Calculated properties

r²SCAN+rVV10//rev-vdW-DF2 run on the reaction CH2CHCC* → CHCHCC* + H* on Mo(110) (remark: not checked against measurements) finished: reaction energy (each species adsorbed separately) = -0.38 eV
optB88-vdW//rev-vdW-DF2 run on the reaction RuO3(OH)* → RuO3* + OH* on Al-terminated RuAl(100) (remark: this method puts whole depositions too far uphill) finished: reaction energy (each species adsorbed separately) = 0.00 eV
HSE06-D3(BJ)//r²SCAN+rVV10 with a CCSD(T) cluster correction run on Si(100)(2×1)-F, one F atop each dimer atom, etch step F(g) → F (on its neighbour Si), with the surface's Si-Si parted (the first reaction of F• near the Ge-Si back bond of (*Si)2GeF2; once the site has reacted with 1 F2; Ge in place of the reacting Si atom), cell area 1.18 nm² (remark: not checked against measurements) finished: reaction energy (from the separated reactants to the product) = -2.94 eV
optB88-vdW//r²SCAN+rVV10 run on bare Ru(0001) surface, reaction HfCl4 → HfCl3* + Cl* at a full inhibitor layer of N,N-dimethylaniline (bound by PhNMe2 → C8H10N* + ½ H2; 1.9 per nm²), less one molecule per cell,, supercell area of 1.57 nm² (remark: not checked against measurements) finished: reaction energy (from the separated reactants to the adsorbed products) = -2.73 eV
RPBE//rev-vdW-DF2 run on the reaction HCO* → CH* + O* on Ni(111) (remark: not checked against measurements) finished: reaction energy (each species adsorbed separately) = -0.38 eV
optB88-vdW//r²SCAN+rVV10 run on a-MoO₃ with 4.1 OH/nm² (Mo native oxide model), reaction SiMe2(NMe2)2 → SiC6H18N2(H)* (in which the surface's O-H bond parts, with what it took from the surface in brackets; SiMe2(NMe2)2 = bis(dimethylamino)dimethylsilane), supercell area of 1.46 nm² (remark: not checked against measurements; one patch of a glass that a learned potential made) finished: reaction energy (from the separated reactants to the adsorbed products) = -1.83 eV
rev-vdW-DF2 run on SiClI* → SiI* + Cl* on the Si-terminated NiSi₂(111) surface (remark: not checked against measurements) finished: reaction energy (each species adsorbed separately) = -0.36 eV
optB88-vdW//rev-vdW-DF2 run on the reaction Cu(dmap)2* → Cu(dmap)* + dmap* on Cu(111), dmap: 1-dimethylamino-2-propoxide (remark: this method puts whole depositions too far uphill) finished: reaction energy (each species adsorbed separately) = -0.40 eV
r²SCAN+rVV10//rev-vdW-DF2 run on reaction cyclo[CH2CH2CH2CHCH]* → cyclo[CH2CH2CHCHCH]* + H* on Si-terminated TiSi(210) (axes b < c < a) (remark: not checked against measurements) finished: reaction energy (each species adsorbed separately) = 0.47 eV
optB88-vdW//rev-vdW-DF2 run on CH₂NCH* dissociation to CH₂NC* + H* on the NiSi(111) surface exposing both Ni and Si (remark: not checked against measurements) finished: reaction energy (each species adsorbed separately) = 0.12 eV
RPBE//rev-vdW-DF2 run on the reaction TiF4* + AlH3* → AlH3F* + TiF3* on Al-terminated Al3Ti(110) (remark: this method puts whole depositions too far uphill) finished: reaction energy (each species adsorbed separately) = 0.60 eV
RPBE//rev-vdW-DF2 run on the reaction CH3O* → CH3* + O* on Al-terminated Al3Ta(110) (remark: not checked against measurements) finished: reaction energy (each species adsorbed separately) = -0.74 eV
rev-vdW-DF2 run on SiClN(CH₃)₂_ad → SiN(CH₃)₂_ad + Cl_ad on RhSi(011) (MnP-type, Si-terminated, axes b < a < c) (remark: not checked against measurements) finished: reaction energy (each species adsorbed separately) = 0.35 eV
PBE0-D3(BJ) on r²SCAN+rVV10 geometries run on SiOₓ (amorphous, x = 1.75, cell formula Si₄₀O₇₀), reaction Si-O + NH3 → Si-NH2 + H-O of one molecule with one Si-O bond, for a representative 1.63 Å Si–O bond, attacked Si coordinated by 3 O and 1 Si, leaving O by 2 Si, Si–O–Si angle 144° (remark: the same calculation in r2SCAN+rVV10 missed its lab check on reaction energies; the glass is a bond-switching model; other bonds change too) finished: reaction energy (from the free gas and the empty glass, negative if favourable) = 1.19 eV
r²SCAN+rVV10 run on amorphous SiO2 with 1.4 free OH per nm², etch step (*O)3Si(OH) + HF(g) + H2O(g) → (*O)2SiF(OH) + *OH + H2O(g) (HF breaking the Si-O back bond, with H2O as the proton's relay), at the Si that starts bonded to O at 1.62, O at 1.63, O at 1.65 and O at 1.66 Å, whose 1.66 Å bond breaks, 1.45 nm² cell (remark: not checked against measurements; one patch of a glass that a learned potential made; one site of one small amorphous model; the surface is metastable, as it has a lower form) finished: reaction energy (from the separated reactants to the adsorbed products, before desorption) = -2.79 eV
optB88-vdW//r²SCAN+rVV10 run on amorphous HfO₂ with 6.7 OH sites per square nanometer on which Ru(dmbd)(CO)₃ has released CO to leave adsorbed Ru(dmbd)(CO)₂, reaction Ru(dmbd)(CO)2* + H2 → Ru(dmbd)(CO)2(H2) (which leaves the surface), supercell area of 1.19 nm² (remark: not checked against measurements; one patch of a glass that a learned potential made; the precursor's own reaction is doubtful; the reference surface relaxed to a lower form) finished: reaction energy (from the separated reactants to the adsorbed products) = -0.11 eV, reaction energy (from the separated reactants to the separated products) = 1.00 eV, desorption energy of the gaseous product = 1.10 eV
r²SCAN+rVV10 run on amorphous Al₂O₃ with 7.2 OH/nm², reaction O-H* + MoCl5 → O-MoCl4* + HCl at a full inhibitor layer of butylphosphonic acid (bound by BuPO3H2 + OH* → PC4H10O3* + H2O; 5.4 per nm²), less one molecule per cell,, supercell area of 1.11 nm² (remark: not checked against measurements; one patch of a glass that a learned potential made; the reference layer relaxed to a lower form; the slab has a lower form) finished: reaction energy (from the separated reactants to the separated products) = -0.10 eV
optB88-vdW//rev-vdW-DF2 run on cyclo[CH₂CH₂CH₂CH₂CH₂CH₂]_ads → cyclo[CH₂CH₂CH₂CH₂CH₂CH]_ads + H_ads at the iridium (111) surface (remark: not checked against measurements) finished: reaction energy (each species adsorbed separately) = -0.03 eV
PBE0-D3(BJ) on r²SCAN+rVV10 geometries run on amorphous AlN, reaction Al-N + H2 → Al-H + H-N of one molecule with one Al-N bond, at one 1.97 Å bond picked as typical, with the attacked Al bonded to 4 N, and the leaving N to 4 Al at angles of 89°, 107° and 112° to the bond (remark: the same calculation in r2SCAN+rVV10 missed its lab check on reaction energies; a learned potential made the glass; other bonds change too; the search is unsure in glasses with a metal) finished: reaction energy (from the free gas and the empty glass, negative if favourable) = 0.69 eV
RPBE//rev-vdW-DF2 run on elementary step *SiClOC(CH₃)(CHC(CH₃)(O)) → *SiOC(CH₃)(CHC(CH₃)(O)) + *Cl on the Si termination of PtSi(011) (cell axes b < a < c) (remark: not checked against measurements) finished: reaction energy (each species adsorbed separately) = -0.02 eV
RPBE//r²SCAN+rVV10 run on otherwise chlorine-terminated Ge(001) 2x1 surface, reaction SiCl2(g) → SiCl2* (addition to dangling bonds; the Si atom bridges the two sites) at the two atoms of one dimer (bare Ge and bare Ge), surface supercell of 2.56 nm² (remark: not checked against measurements) finished: reaction energy (from the separated reactants to the product) = -0.82 eV
rev-vdW-DF2 run on Al(C₂H₅)₂F* dissociation to Al(C₂H₅)₂* + F* on the RhAl(110) surface exposing both Al and Rh (remark: this method puts whole depositions too far uphill) finished: reaction energy (each species adsorbed separately) = 0.83 eV
r²SCAN+rVV10//rev-vdW-DF2 run on elementary step RuI₃* → RuI₂* + I* on the Ru/Si-terminated (110) surface of RuSi in the CsCl structure type (remark: this method puts whole depositions too far uphill) finished: reaction energy (each species adsorbed separately) = -0.03 eV
r²SCAN on r²SCAN+rVV10 geometries run on B- and P-doped silica glass with B:P:Si = 3:2:14 (simulated as Si₂₈B₆P₄O₇₅), reaction P-O + HF → P-F + H-O of one molecule with one P-O bond, at a single typical bond 1.56 Å long, where the attacked phosphorus has 4 P–O bonds and the leaving oxygen has 1 O–P and 1 O–Si bonds 134° apart (remark: the same calculation in r2SCAN+rVV10 missed its lab check on reaction energies; the glass is a bond-switching model) finished: reaction energy (from the free gas and the empty glass, negative if favourable) = 0.52 eV
PBE0-D3(BJ) on r²SCAN+rVV10 geometries run on a-SiO₂ with OH:Si = 1:6 (Si₃₆O₇₅H₆ cell), reaction Si-O + HCl → Si-Cl + H-O of one molecule with one Si-O bond, for one 1.61 Å Si–O bond chosen for its low-energy transition state, attacked Si coordinated by 4 O, leaving O by 2 Si, Si–O–Si angle 140° (remark: the same calculation in r2SCAN+rVV10 missed its lab check on reaction energies; the glass is a bond-switching model) finished: reaction energy (from the free gas and the empty glass, negative if favourable) = 0.28 eV
HSE06-D3(BJ)//r²SCAN+rVV10 run on amorphous TiO₂ with 4.1 OH/nm², reaction MoCl5 → MoCl4* + Cl* at a full inhibitor layer of bis(dimethylamino)dimethylsilane (bound by SiMe2(NMe2)2 + H* → SiC4H12N* + C2H7N; 2.0 per nm²), less one molecule per cell,, supercell area of 1.46 nm² (remark: not checked against measurements; a product has no bond to the surface, and might desorb; one patch of a glass that a learned potential made) finished: reaction energy (from the separated reactants to the adsorbed products) = -2.13 eV
optB88-vdW//rev-vdW-DF2 run on Ta(NH₂)Br₃* → Ta(NH₂)Br₂* + Br* on the N-terminated ε-TaN(10-11) surface (remark: this method puts whole depositions too far uphill) finished: reaction energy (each species adsorbed separately) = -0.62 eV
r²SCAN+rVV10//rev-vdW-DF2 run on decomposition of adsorbed MoO(NH₃)Cl₃ to adsorbed MoOCl₃ and NH₃ over the Mo/N-terminated (001) surface of β-Mo₂N (remark: this method puts whole depositions too far uphill; the program warned about an electronic state) finished: reaction energy (each species adsorbed separately) = -0.06 eV
rev-vdW-DF2//r²SCAN+rVV10 run on β-Si3N4(0001) with 6.0 OH and 6.0 NH per nm², reaction O-H* + RuCp2 → O-Ru(C5H5)* + CpH (RuCp2 = bis(cyclopentadienyl)ruthenium), 1.50 nm² cell (remark: not checked against measurements; the slab has a lower form) finished: reaction energy (from the separated reactants to the adsorbed products) = 0.54 eV, reaction energy (from the separated reactants to the separated products) = 2.03 eV, desorption energy of the gaseous product = 1.49 eV
r²SCAN+rVV10 run on bare TiN(100), reaction [C4H9S]* + MoOF4 → F* + [C4H9S]MoOF3* at a full inhibitor layer of butanethiol (bound by BuSH → C4H9S* + ½ H2; 5.6 per nm²), 1.78 nm² cell (remark: not checked against measurements; other bonds change too; the reference layer relaxed to a lower form) finished: reaction energy (from the separated reactants to the separated products) = 0.72 eV
HSE06-D3(BJ)//r²SCAN+rVV10 run on otherwise clean Si(001)-2×1 with one C atom occupying the closest equivalent top site that is not bonded to the site, reaction SiH2* → SiH* + H* (decomposition of an adsorbed fragment; the group's H moves to a surface Si atom that is bonded to its site) bridging neighbouring atoms of two dimers in one row (Si and Si), surface supercell of 2.36 nm² (remark: not checked against measurements; a state with two lone dangling bonds may have a lower, spin-polarized form) finished: reaction energy = 0.10 eV
r²SCAN+rVV10 run on Si0.5Ge0.5(100)-(2×1), with one Cl on each dimer atom, reaction PCl3 → PCl2* + Cl* (opening one of the surface's Si-Ge bonds), 1.22 nm² cell (remark: not checked against measurements; one random arrangement of the alloy) finished: reaction energy (from the separated reactants to the adsorbed products) = 0.69 eV